Computed values

gas-phase formation of GeCl3I and AlClI2 from GeCl4 and AlI3 via ligand exchange
functional: ωB97M-V//ωB97X-D3(BJ)
Eckart tunneling factor at the highest transition state (100 °C): 1
Eckart tunneling factor at the highest transition state (200 °C): 1
Eckart tunneling factor at the highest transition state (300 °C): 1
Eckart tunneling factor at the highest transition state (400 °C): 1